Simulation summary

DFT-r2SCAN gives Mn3Si5 (space group P-4n2) a formation energy of -0.21 eV/atom.
DFT-r2SCAN predicts that Ba2LaNb5O15 (space group P4/mbm) has a plasma frequency of 2.62 eV, a rms Fermi velocity of 4.79 ×10⁵ m/s, a resistivity times mean free path of 35.5 ×10⁻¹⁶ Ω m², a lowest plasma frequency of 1.51 eV, a highest plasma frequency of 4.00 eV and a resistivity times mean free path along best axis of 16.1 ×10⁻¹⁶ Ω m².
r2SCAN+rVV10 gives C24H22I6S6 (space group P-1) a calculated least direct gap of 1.06 eV and a calculated band gap with spin-orbit coupling of 0.93 eV.
DFT-r2SCAN predicts that Ca3Au2Zn2P4 (space group P-3m1) has a shear modulus of 40.6 GPa, a Young's modulus of 103 GPa, a Poisson ratio of 0.27, a density of 5.74 g/cm³, a hydrostatic bulk modulus of 73.5 GPa and a universal anisotropy index of 0.24.
r2SCAN+rVV10 predicts that NaSrI2Br (space group P21/m) has an energy above hull of 62 meV/atom, a cohesive energy of 3.35 eV/atom, a density of 3.79 g/cm³ and a formation energy with spin-orbit coupling of -1.842 eV/atom.
DFT-r2SCAN predicts that MgPd6Ag3 (space group P21/m) has a plasma frequency of 4.64 eV, a rms Fermi velocity of 5.25 ×10⁵ m/s, a resistivity times mean free path of 13.5 ×10⁻¹⁶ Ω m², a lowest plasma frequency of 4.19 eV, a highest plasma frequency of 4.97 eV and a resistivity times mean free path along best axis of 11.8 ×10⁻¹⁶ Ω m².
DFT-r2SCAN predicts that NiZn3 (space group I4/mmm) has an interband ε2 (3 eV) of 21 and an interband ε2 (5 eV) of 8.3.
r2SCAN+U predicts that CuMnP2O7 (space group C2) (remark: elastically unstable) has an elastic constant (C46) of -26.9 GPa.
DFT-r2SCAN predicts that V3Fe4Ga (space group R-3m) has a resistivity times mean free path along worst axis of 13.4 ×10⁻¹⁶ Ω m² and a spin polarisation of current of 27 %.
DFT-r2SCAN gives Gd2LuSbO7 (space group Imma) a mean Bader basin volume (Gd) of 14.7 Å³, a mean Bader basin volume (Lu) of 11.8 Å³, a mean Bader basin volume (Sb) of 8.9 Å³ and a mean Bader basin volume (O) of 13.9 Å³.
DFT-HSE06 predicts that Gd2O2Te (space group I4/mmm) has a calculated least direct gap of 2.33 eV and a calculated band gap with spin-orbit coupling of 1.96 eV.
DFT-r2SCAN predicts that La6CoNiSn2 (space group I4/mmm) has a states at Fermi level with spin-orbit coupling of 0.49 per eV per atom.
r2SCAN+U+rVV10 gives TiBrCl (space group Pmn21) a hole mass (along a) of 8.1 m_e and a hole mass (along b) of 11 m_e.
r2SCAN+rVV10 gives TaWS4 (space group Cmm2) a nearest neighbours (W–S) of 2.41 Å and a nearest neighbours (Ta–S) of 2.44 Å.
DFT-r2SCAN predicts that Cr2Rh3Pt4 (space group C2/m) has a volume of 14.3 Å³/atom.
DFT-r2SCAN gives AgRhGeS4 (space group Imma) a gap slope with pressure of 11.6 meV/GPa, a calculated gap slope with log volume of -1.12 eV, a calculated least direct gap slope with log volume of -1.61 eV and a hydrostatic bulk modulus of 95.8 GPa.